First-principles data

Compound & Symmetry & System & Theory & Remark & Substitution energy [eV] \\
\hline
titanium palladium germanide (TiPdGe) & P31m & Cr substitutional on Ti, 1 of 9 replaced & hybrid DFT (HSE06) & doubtful: the cells may be in different spin or electronic states, so their differences needn't come from the stated change & 1.34 \\
WGe2 & I4/mmm & Si substituting for Ge, 1 in 18 & hybrid DFT (HSE06) & - & -0.52 \\
rock-salt GaN & Fm$\bar{3}$m & Ir substitutional on Ga, 1 of 27 replaced & r2SCAN+rVV10 & - & 2.49 \\
niobium silicide (Nb$_{3}$Si$_{2}$) & P4/mbm & Ni substitutional on Nb (6-fold site), 1 of 18 replaced & DFT (LDA) & doubtful: it includes the strain energy of another functional's geometry & 1.38 \\
Ca$_{8}$As$_{5}$S & I$\bar{4}$ & Sb substitutional on As (site 2 of 2), 1 of 10 replaced & hybrid DFT (HSE06) & doubtful: this method may have relaxed the cell to another structure than the given one & -0.01 \\
δ-Al$_{3}$Ni$_{2}$ & P$\bar{3}$m1 & As substitutional on Ni, 1 of 18 replaced & DFT-PBEsol & - & 2.21 \\
YSc$_{4}$Pd$_{5}$ intermetallic & P4/mmm & Au substitutional on Pd (site 2 of 3), 1 of 20 replaced & MS-PBEl & doubtful: it includes the strain energy of another functional's geometry & -0.06 \\
ordered Cd$_{0.75}$Hg$_{0.25}$Te & I$\bar{4}$2m & Sb substitutional on Cd (site 2 of 2), 1 of 15 replaced & DFT (r2SCAN) & doubtful & 2.57 \\
Zn2SSe & Pmc21 & Al substituting for Zn (site 3 of 4), 1 in 16 & DFT (LDA) & doubtful: it includes the strain energy of another functional's geometry & 0.97 \\
ordered Si$_{0.5}$Ge$_{0.25}$Sn$_{0.25}$ & P1 & Sb substitutional on Sn (next to 4 Si), 1 of 8 replaced & DFT-PBEsol & - & 0.24 \\
alpha-MoB2 & P6/mmm & F substituting for B, 1 in 16 & hybrid DFT (HSE06) & - & 1.91 \\
vanadium aluminum carbide (V$_{3}$Al$_{2}$C) & P4$_{1}$32 & N substitutional on C, 1 of 4 replaced & optB86b-vdW & doubtful: it includes the strain energy of another functional's geometry & -1.65 \\